First-principles data

- InB3N4 (P-43m): DFT (LDA) (remark: doubtful) hole mass (harmonic mean over directions) 1.074 m_e
- antifluorite Li2Te (Fm-3m), +2.4% strain applied along the [111] axis: DFT-PBE hole mass (harmonic mean over directions) 0.478 m_e, energy relative to the unstrained cell 1.866 meV/atom, uniaxial stress, positive in tension 1.146 GPa